Computed values

* rutile SnO2 (space group P42/mnm), Zn on Sn's site, charge +2, spin 2, about C2v symmetry, nucleus: Sn with 6 O at 2.02 to 2.19 Å, 3.72 Å from the atom with the most spin, mean of 4 alike: r²SCAN on HSE06 geometries (remark: a lower, rearranged state exists; the isotropic part lacks core polarization) ¹¹⁹Sn isotropic hyperfine parameter 39.1 MHz, ¹¹⁹Sn dipolar hyperfine coupling T (A∥ = a_iso + 2T) 1.05 MHz